First-principles data

| crystal | symmetry | system | method | remark | result | measured |
|---|---|---|---|---|---|---|
| Ca3Ga2Ge3O12 | Ia-3d | - | an independent-particle absorption spectrum (r2SCAN, shifted to HSE06's gap) | - | photon energy at which absorption reaches 1 per μm 5.26 eV; long-wave birefringence by independent particles 0.000; spread of the onset of absorption between polarisations 0.00 eV; long-wave refractive index by independent particles 1.82; electronic permittivity by independent particles 3.30; absorption coefficient at 589 nm 0.00 per μm | refractive index 1.846 (at 589 nm) |
| (4 0 -1)-oriented Mg2Sn2AsP3 surface | #5 | - | r2SCAN+rVV10 | - | surface energy 0.92 J/m² | - |
| Ca3AlN3 | #14 | - | a photodiode's simulation (drift-diffusion, with HSE06's gap and AMSET on r2SCAN's bands) | - | photodiode bandwidth 4.87 GHz; bandwidth-efficiency product 4.87 GHz; saturation current density 453.1 A/cm²; quantum efficiency at 193 nm 100 % | - |
| Sr3CaTi4O12 | Im-3m | - | r2SCAN with the gap of HSE06, with independent particles | - | highest principal long-wave refractive index 2.22; energy of the single oscillator that stands for its dispersion 7.2 eV | - |
| Nb3P2 | #62 | - | r2SCAN+rVV10 | - | volume 15.8 Å³ per atom | - |
| sodium tetrafluorobromate | #140 | - | HSE06+D3 | - | volume 14.1 Å³ per atom | - |
| SrV3O8 | #12 | - | r2SCAN+U | - | bulk modulus 60 GPa | - |
| BiGaO3 | #54 | - | r2SCAN+rVV10 | - | bulk modulus 99 GPa | - |
| V4O5F7 | #1 | - | r2SCAN+U | without scattering by spins | lattice thermal conductivity along a at 300 K by the Boltzmann equation in r2SCAN+U 5.29 W/(m K); lattice thermal conductivity along b at 300 K by the Boltzmann equation in r2SCAN+U 6.34 W/(m K); lattice thermal conductivity along c at 300 K by the Boltzmann equation in r2SCAN+U 4.77 W/(m K); lattice thermal conductivity in its best direction at 300 K by the Boltzmann equation in r2SCAN+U 7.07 W/(m K); mean lattice thermal conductivity with one isotope of each element at 300 K by the Boltzmann equation in r2SCAN+U 5.63 W/(m K) | - |
| CdSnAsP | #24 | - | DFT-HSE06 | - | calculated band gap 0.75 eV | - |
| alpha-silver orthovanadate | - | - | DFT-r2SCAN | - | formation energy -1.26 eV per atom | - |
| manganochromite (manganese chromite) | - | (1 0 0) face | r2SCAN+U | - | ionization potential 4.88 eV | - |